Computed values

hexagonal GeO2 / DFT (PBEsol) / lattice parameter along the a axis: 4.987 Å / lattice constant c: 5.691 Å / density: 4.251 g/cm³ / average nearest-neighbor distance: 1.752 Å; vs lab value: a = 4.987, c = 5.652 Å (α-quartz type, 299 K), density = 4.25 g/cm³ (hexagonal, 298 K)
MoReS4 (space group P-6m2), at 1 GPa / rVV10 / lattice parameter along the a axis: 3.227 Å / lattice constant c: 12.06 Å / density: 6.266 g/cm³ / average nearest-neighbor distance: 2.428 Å / avg. NN distance at the Mo site (6 neighbors): 2.438 Å
NbRu3Al2 (space group P-3m1) / DFT (PBE) / lattice parameter along the a axis: 4.343 Å / lattice constant c: 5.281 Å / density: 8.662 g/cm³ / average nearest-neighbor distance: 2.621 Å
ordered In0.5Ga0.5As0.5Sb0.5 (space group R3m), (0001) biaxial strain, ε = +3.6% / DFT (PBE) / lattice parameter along the a axis: 4.542 Å / lattice constant c: 21.26 Å / density: 5.000 g/cm³ / average nearest-neighbor distance: 2.684 Å / shortest Sb–X distance (X in the first shell): 2.691 Å / longest Sb bond length in the first coordination shell: 2.826 Å
HfC (space group R3m), (11-20) biaxial strain, ε = -2.4% / DFT (PBEsol) / lattice parameter along the a axis: 3.570 Å / lattice constant c: 88.52 Å / density: 10.38 g/cm³ / average nearest-neighbor distance: 2.140 Å / shortest C–X distance (X in the first shell): 2.109 Å / longest C bond length in the first coordination shell: 2.187 Å; vs lab value: unstrained HfC (rocksalt, Fm-3m): density = 12.3 g/cm³ (298 K)
ordered Ba0.5Sr0.5ZrO3 (space group Amm2) / DFT (PBEsol) / lattice parameter along the a axis: 8.309 Å / lattice constant b: 5.877 Å / lattice constant c: 5.894 Å / density: 5.808 g/cm³ / average nearest-neighbor distance: 2.207 Å / shortest Sr–X distance (X in the first shell): 2.689 Å
Li2HfMoO6 (space group R3), (0001) biaxial strain, ε = -0.8% / DFT (PBEsol) / lattice parameter along the a axis: 5.173 Å / lattice constant c: 14.12 Å / density: 5.851 g/cm³ / average nearest-neighbor distance: 1.931 Å / shortest O–X distance (X in the first shell): 1.826 Å / longest O bond length in the first coordination shell: 2.104 Å
ordered In0.5Ga1.5O3 (space group Cm), at 3 GPa / DFT (PBEsol) / lattice parameter along the a axis: 11.23 Å / lattice constant b: 3.081 Å / lattice constant c: 6.459 Å / density: 6.479 g/cm³ / average nearest-neighbor distance: 1.915 Å / shortest In–X distance (X in the first shell): 2.051 Å
ordered NiSi0.75Ge0.25 (space group Pm), (010) biaxial strain, ε = -1.5% / DFT (PBE) / lattice parameter along the a axis: 5.171 Å / lattice constant b: 3.444 Å / lattice constant c: 5.607 Å / density: 6.513 g/cm³ / average nearest-neighbor distance: 2.297 Å / shortest Si–X distance (X in the first shell): 2.274 Å
InGaN2 (space group P3m1), +1.5% biaxial strain in the (11-20) plane / DFT (PBEsol) / lattice parameter along the a axis: 3.383 Å / lattice constant c: 16.75 Å / density: 6.465 g/cm³ / average nearest-neighbor distance: 2.029 Å / shortest N–X distance (X in the first shell): 1.941 Å / longest N bond length in the first coordination shell: 2.196 Å
Au2BiSbS4 (space group Cc), +1% axial strain in the [001] direction / DFT (PBE) / lattice parameter along the a axis: 18.76 Å / lattice constant b: 4.211 Å / lattice constant c: 14.39 Å / density: 5.189 g/cm³ / average nearest-neighbor distance: 2.395 Å / shortest Bi–X distance (X in the first shell): 2.540 Å
La3LuO6 (space group Cm) / DFT-LDA / lattice parameter along the a axis: 13.37 Å / lattice constant b: 3.836 Å / lattice constant c: 6.555 Å / density: 7.752 g/cm³ / average nearest-neighbor distance: 2.279 Å / conventional unit cell angle β: 118.8 degrees
HfP2S6 (space group Fdd2) / r2SCAN meta-GGA / lattice parameter along the a axis: 7.967 Å / lattice constant b: 11.43 Å / lattice constant c: 21.67 Å / density: 2.913 g/cm³ / average nearest-neighbor distance: 2.077 Å / shortest S–X distance (X in the first shell): 2.013 Å
ordered Cd0.5Zn0.5O (space group Pmc21), (010) biaxial strain, ε = +1.5% / DFT (PBEsol) / lattice parameter along the a axis: 3.431 Å / lattice constant b: 5.874 Å / lattice constant c: 5.574 Å / density: 6.203 g/cm³ / average nearest-neighbor distance: 2.033 Å / shortest Cd–X distance (X in the first shell): 2.189 Å
YLuSi2O7 (space group C2) / DFT (PBE) / lattice parameter along the a axis: 6.868 Å / lattice constant b: 8.998 Å / lattice constant c: 4.779 Å / density: 4.968 g/cm³ / average nearest-neighbor distance: 1.752 Å / conventional unit cell angle β: 102.0 degrees
Hf2TiVO8 (space group P2), -2.4% axial strain in the [010] direction / DFT (PBEsol) / lattice parameter along the a axis: 5.513 Å / lattice constant b: 5.332 Å / lattice constant c: 5.724 Å / density: 6.549 g/cm³ / average nearest-neighbor distance: 1.926 Å / shortest Hf–X distance (X in the first shell): 2.027 Å